Simulation summary

| compound | case | functional | remark | lower limit of log10 of the uptake rate on Ru(0001) over that on Ta2O5 (150 °C) | lower limit of log10 of the uptake rate on Ru(0001) over that on Ta2O5 (250 °C) | lower limit of log10 of the uptake rate on Ru(0001) over that on Ta2O5 (350 °C) | upper limit of log10 of the uptake rate on Ru(0001) over that on Ta2O5 (150 °C) | upper limit of log10 of the uptake rate on Ru(0001) over that on Ta2O5 (250 °C) | upper limit of log10 of the uptake rate on Ru(0001) over that on Ta2O5 (350 °C) |
|---|---|---|---|---|---|---|---|---|---|
| clean (0001) surface of ruthenium in comparison with amorphous Ta₂O₅ bearing 4.7 OH per square nanometer | initial uptake of RuO4 with no inhibitor, precursor at 10 Pa | transition-state theory on optB88-vdW//r2SCAN+rVV10 (no better than guessing on published processes) | r2SCAN+rVV10 missed its lab check on sticking probabilities; first steps on ideal surfaces, not a film's selectivity; one patch of a glass that a learned potential made; the limits are for a further step that takes 1 s or no time; the slab has a lower form; this approach missed its lab check on selectivity; uptake on Ru(0001) may be too high; uptake on Ta2O5 may be too low | 13.4 | 11.8 | 10.6 | 22.6 | 21.6 | 21.0 |